Crystal	System	Method	Remark	Result
clean RuAl(110) surface	ordered monolayer of the alkyne C20H38 (R-C≡CH → RCC* + ½ H2, R = octadecyl)	optB88-vdW on rev-vdW-DF2 geometries	this kind of calculation missed its lab check; r2SCAN+rVV10's magnetism here may be an artefact	SAM packing density with the lowest energy per adsorbate (3.19 vs 3.99 vs 5.32) 3.99 molecules/nm²
uncovered (10-10) surface of hexagonal wurtzite-type ZnO	ordered monolayer of the amine C12H27N (R-NH2 → RNH2*, R = dodecyl)	optB88-vdW on rev-vdW-DF2 geometries	this kind of calculation missed its lab check	SAM packing density with the lowest energy per adsorbate (2.98 vs 3.98 vs 4.47) 2.98 molecules/nm²